Simulation summary

## orthorhombic ordered NbNiGe0.5Si0.5 (#26)
HSE12 results
mean density of states in a window of roughly ±0.4 eV centred on EF: 0.363 states/eV per atom

## trigonal TiPt4S4Se6 (#156), neutral native Ti interstitial, 45-atom supercell
GFN1-xTB (tight binding) results
remark: doubtful: it relaxed to a cell whose proportions differ from the given one's by over 8%
mean density of states in a window of roughly ±0.4 eV centred on EF: 0.832 states/eV per atom

## Zr4PdAu (P4/mmm)
HISS results
mean density of states in a window of roughly ±0.4 eV centred on EF: 0.476 states/eV per atom

## MoMn2Si (C2/m)
DFT-PBEsol results
mean density of states in a window of roughly ±0.4 eV centred on EF: 0.604 states/eV per atom
Hill shear modulus: 126.9 GPa
E_VRH: 330.5 GPa
polycrystalline Poisson's ratio ν (Hill average): 0.302
longitudinal wave speed cL in a polycrystal: 7.354 km s⁻¹
vt (polycrystal): 3.917 km s⁻¹

## hexagonal Nb5Ge3 (#193), neutral vacancy on the Nb sublattice (8-fold site), 32-atom supercell
AM05 results
mean density of states in a window of roughly ±0.4 eV centred on EF: 0.689 states/eV per atom

## tetragonal Mg4Ag5Bi (#123), Mn atom occupying a Bi lattice site, 1 of 4 replaced
DFT (r2SCAN) results
remark: doubtful
mean density of states in a window of roughly ±0.4 eV centred on EF: 0.247 states/eV per atom

## TiCoAl2 (P4/mmm), neutral Co vacancy, 32-atom cell
DFT (LDA) results
mean density of states in a window of roughly ±0.4 eV centred on EF: 0.747 states/eV per atom

## monoclinic HfTaSnSe6 (#8), neutral interstitial H, 27-atom supercell
optB88-vdW results
mean density of states in a window of roughly ±0.4 eV centred on EF: 0.234 states/eV per atom

## hexagonal Ti3Sn, Ir atom occupying a Sn lattice site, 1 of 6 replaced
DFT (r2SCAN) results
mean density of states in a window of roughly ±0.4 eV centred on EF: 1.108 states/eV per atom

## monoclinic TiMo3S2Se6 (#8)
SCAN+rVV10 results
mean density of states in a window of roughly ±0.4 eV centred on EF: 0.290 states/eV per atom

## monoclinic ordered Y4CSe0.5S1.5 (#12)
DFT-PBEsol results
mean density of states in a window of roughly ±0.4 eV centred on EF: 0.546 states/eV per atom
enthalpy of mixing ΔH_mix from the Cmmm end members Y4CS2 and Y4CSe2: 3.636 meV per atom

## tetragonal Ti4VN4 (#87)
hybrid DFT (HSE06) results
mean density of states in a window of roughly ±0.4 eV centred on EF: 0.306 states/eV per atom

## CaYO4 (Cm), P substituting for O (site 2 of 4), 6.25% P
HSE12s results
mean density of states in a window of roughly ±0.4 eV centred on EF: 0.214 states/eV per atom

## monoclinic ordered PtSSe0.5Te0.5 (#8)
hybrid DFT (HSE06) results
remark: doubtful: the average over energy may be far from the value at the Fermi level itself, and can even change the other way
mean density of states in a window of roughly ±0.4 eV centred on EF: 0.085 states/eV per atom

## tetragonal Ir2PtCo3 (#123)
DFT (r2SCAN) results
mean density of states in a window of roughly ±0.4 eV centred on EF: 0.940 states/eV per atom
spin polarization around the Fermi energy: -34.79 %
largest local magnetic moment (spin contribution): 2.228 μB

## orthorhombic Ir2Si (#62), Sb atom occupying a Si lattice site, 1 of 8 replaced
MS1 results
mean density of states in a window of roughly ±0.4 eV centred on EF: 0.499 states/eV per atom